DFT results

- RhPtAl2 [Cmmm], at the lattice parameters of RhNiAl2: r2SCAN meta-GGA electronic density of states near the Fermi level (within about 0.2 eV) 0.474 states/eV per atom, average Fermi velocity 5.655 10⁵ m/s, ħω_p (directional average) 6.266 eV, orientation-averaged ρλ product 8.623 10⁻¹⁶ Ω m²
- Ta3Nb5Pt2 [Amm2], strained +2.4% in shear between [010] and [100]: HISS electronic density of states near the Fermi level (within about 0.2 eV) 0.775 states/eV per atom, energy relative to the unstrained structure 1.539 meV atom⁻¹, shear stress component 1.094 GPa
- NiAl7 [Fm-3m]: DFT-LDA (remark: doubtful: the k-mesh, or the interpolation on it, may be too coarse) electronic density of states near the Fermi level (within about 0.2 eV) 0.464 states/eV per atom
- HfNb4 [R-3m], at the lattice parameters of TiNb4: r2SCAN meta-GGA electronic density of states near the Fermi level (within about 0.2 eV) 1.288 states/eV per atom
- α-VIr, uniaxial strain ∥ [100]: -0.5%: revTPSS (remark: doubtful: the average over energy may be far from the value at the Fermi level itself, and can even change the other way) electronic density of states near the Fermi level (within about 0.2 eV) 0.602 states/eV per atom
- FeTaF6 [Fm-3m], uniaxial strain ∥ [001]: -2%: r2SCAN meta-GGA electronic density of states near the Fermi level (within about 0.2 eV) 0.397 states/eV per atom, spin polarisation in the vicinity of the Fermi level -100 %, largest local magnetic moment (spin contribution) 3.397 μ_B, energy relative to the unstrained structure -16.50 meV atom⁻¹, tension-positive uniaxial stress -3.073 GPa
- RhNiCuAl3 [Amm2]: HSEsol electronic density of states near the Fermi level (within about 0.2 eV) 0.256 states/eV per atom
- Ag8Al [I4/mmm]: PBEsol+D3(BJ) electronic density of states near the Fermi level (within about 0.2 eV) 0.284 states/eV per atom
- Fe2AlSi [P4/mmm], (100) biaxial strain, ε∥ = -3.6%, ε⊥ = 0: MS-B86bl electronic density of states near the Fermi level (within about 0.2 eV) 0.731 states/eV per atom, average Fermi velocity 3.054 10⁵ m/s, energy relative to the unstrained structure 51.02 meV atom⁻¹, half-trace of the in-plane stress tensor (compression negative) -22.96 GPa
- Ta2Au2In [I4/mmm]: optB88-vdW electronic density of states near the Fermi level (within about 0.2 eV) 0.855 states/eV per atom
- CaCd3 [Pm-3m], at the lattice parameters of CaIn3: mTASK electronic density of states near the Fermi level (within about 0.2 eV) 0.454 states/eV per atom, average Fermi velocity 9.857 10⁵ m/s
- HgPbSnSe3 [P3m1]: GGA-PBEsol electronic density of states near the Fermi level (within about 0.2 eV) 0.158 states/eV per atom
- copper dialuminide [Cmcm], at the lattice parameters of RhAl2: BEEF-vdW electronic density of states near the Fermi level (within about 0.2 eV) 0.378 states/eV per atom
- V2Cu3Ir3 [P-6m2]: HSE12s electronic density of states near the Fermi level (within about 0.2 eV) 0.394 states/eV per atom
- Pb5Si3 [Cm]: rev-vdW-DF2 electronic density of states near the Fermi level (within about 0.2 eV) 0.188 states/eV per atom
- chromium tetraboride [Immm], (001) in-plane biaxial strain of +0.8%: vdW-DF3-opt1 electronic density of states near the Fermi level (within about 0.2 eV) 0.121 states/eV per atom, energy relative to the unstrained structure 1.853 meV atom⁻¹, half-trace of the in-plane stress tensor (compression negative) 4.970 GPa
- MgHfIrIn [F-43m]: WC electronic density of states near the Fermi level (within about 0.2 eV) 0.445 states/eV per atom, average Fermi velocity 4.018 10⁵ m/s
- ScCo3C [Pm-3m]: GAM electronic density of states near the Fermi level (within about 0.2 eV) 0.484 states/eV per atom
- Zr2Ti2PbSn [I4mm]: HSE06 hybrid DFT electronic density of states near the Fermi level (within about 0.2 eV) 0.822 states/eV per atom
- Nb6MoZn [I4/mmm]: HSEsol electronic density of states near the Fermi level (within about 0.2 eV) 0.843 states/eV per atom
- IrCoAl2 [Fm-3m], on the lattice of IrRhAl2: GGA-PBEsol electronic density of states near the Fermi level (within about 0.2 eV) 0.482 states/eV per atom, average Fermi velocity 3.278 10⁵ m/s, largest local magnetic moment (spin contribution) 0.087 μ_B, ħω_p (directional average) 4.198 eV, orientation-averaged ρλ product 17.29 10⁻¹⁶ Ω m²
- Au3Cu [Pm-3m], -1.5% uniaxial strain along [111]: WC electronic density of states near the Fermi level (within about 0.2 eV) 0.304 states/eV per atom, average Fermi velocity 8.583 10⁵ m/s, energy relative to the unstrained structure 1.082 meV atom⁻¹, tension-positive uniaxial stress -1.735 GPa
- Nb3Mo5 [P4mm]: LAK (remark: doubtful) electronic density of states near the Fermi level (within about 0.2 eV) 0.492 states/eV per atom
- antiperovskite La3CSn: r2SCAN+D3(BJ) electronic density of states near the Fermi level (within about 0.2 eV) 0.480 states/eV per atom
- Hf4AgZnN2 [P-6m2]: r2SCAN meta-GGA electronic density of states near the Fermi level (within about 0.2 eV) 0.419 states/eV per atom
- Pd2Ga2Al [P-3m1]: r2SCAN meta-GGA electronic density of states near the Fermi level (within about 0.2 eV) 0.222 states/eV per atom, ħω_p (directional average) 5.945 eV, Drude plasma frequency for light polarized in the basal plane 6.221 eV, intraband plasma frequency ωp (E ∥ c) 5.351 eV, orientation-averaged ρλ product 14.26 10⁻¹⁶ Ω m², (ρλ)_ab 13.18 10⁻¹⁶ Ω m²
- Ba2Zn2SiSn [P-6m2]: r2SCAN meta-GGA electronic density of states near the Fermi level (within about 0.2 eV) 0.242 states/eV per atom, ħω_p (directional average) 2.093 eV, Drude plasma frequency for light polarized in the basal plane 2.443 eV, intraband plasma frequency ωp (E ∥ c) 1.100 eV, orientation-averaged ρλ product 56.97 10⁻¹⁶ Ω m², (ρλ)_ab 43.87 10⁻¹⁶ Ω m²
- GaInSSe [R3m], on the lattice of ScInSSe: GGA-PBEsol electronic density of states near the Fermi level (within about 0.2 eV) 0.131 states/eV per atom
- ZrIr2Ga [P4/mmm]: r2SCAN meta-GGA electronic density of states near the Fermi level (within about 0.2 eV) 0.318 states/eV per atom, ħω_p (directional average) 4.857 eV, Drude plasma frequency for light polarized in the basal plane 3.036 eV, intraband plasma frequency ωp (E ∥ c) 7.235 eV, orientation-averaged ρλ product 14.01 10⁻¹⁶ Ω m², (ρλ)_ab 29.65 10⁻¹⁶ Ω m²
- ScAg2Si2 [I4/mmm], on the lattice of EuAg2Si2: GGA-PBEsol electronic density of states near the Fermi level (within about 0.2 eV) 0.294 states/eV per atom
- MoSiN2 [P3m1], at the lattice parameters of MoAlN2: r2SCAN meta-GGA electronic density of states near the Fermi level (within about 0.2 eV) 0.168 states/eV per atom, average Fermi velocity 1.316 10⁵ m/s
- TiV2CN2 [I4mm]: HSE06 hybrid DFT electronic density of states near the Fermi level (within about 0.2 eV) 0.376 states/eV per atom